First-principles data

Calculations on In2Sc2Ni (Fmmm) with r2SCAN+rVV10 (remark: doubtful: the k-mesh, or the interpolation on it, may be too coarse) yield a volume of 20.0 Å³ per atom.

Calculations on rubidium zinc phosphide (RbZnP) (P-6m2) with DFT-LDA yield a volume of 24.3 Å³ per atom.